DFT results

ordered AgGeSbSe2.5S0.5 (space group Pc), (001)-oriented surface
functional: r²SCAN
γ_surf: 0.27 J/m²

Cu4AlSi (space group Amm2), (102)-oriented surface
functional: r²SCAN
γ_surf: 1.31 J/m²

NbBe2C2 (space group P-3m1), (01-13) surface
functional: r²SCAN
γ_surf: 1.90 J/m²

Ta3W4GeSi13 (space group C2), (11-3) surface
functional: r²SCAN+rVV10
γ_surf: 2.24 J/m²

Co7ZnB4 (space group Amm2), (211)-oriented surface
functional: r²SCAN
γ_surf: 2.47 J/m²

K2Au3 (space group Immm), (112)-oriented surface
functional: GGA-PBEsol
γ_surf: 0.41 J/m²

Ca7YPd8 (space group Pm-3m), (111) surface
functional: r²SCAN
γ_surf: 0.93 J/m²

LiCa7Lu2BiS4F16 (space group I4mm), (107)-oriented surface
functional: r²SCAN+rVV10
γ_surf: 0.77 J/m²

MoZn2 (space group P63/mmc), (10-12)-oriented surface
functional: r²SCAN
γ_surf: 2.09 J/m²

silicon-III, (110)-oriented surface
functional: r²SCAN
remark: perhaps lowered by a distortion
γ_surf: 1.17 J/m²
observed: Si (Fd-3m): surface energy 1.81 J/m² (single crystal, (110) face, double cantilever beam)

magnesium thioaluminate (space group I-4), (101)-oriented surface
functional: r²SCAN
remark: may be polar
γ_surf: 0.69 J/m²

In2Ti2O7 (space group Fd-3m), (331) surface
functional: r²SCAN
remark: perhaps lowered by a distortion
γ_surf: 1.03 J/m²

K2RuSnH6 (space group Fm-3m), (311)-oriented surface
functional: r²SCAN
remark: perhaps lowered by a distortion
γ_surf: 0.10 J/m²

ordered Hf0.4Zr0.6B2 (space group P6/mmm), (10-13)-oriented surface
functional: r²SCAN
γ_surf: 3.45 J/m²

AuAsTe (space group C2/c), (111) surface
functional: r²SCAN+rVV10
γ_surf: 0.53 J/m²

InAs2Se6 (space group C2/c), (130)-oriented surface
functional: r²SCAN+rVV10
γ_surf: 0.22 J/m²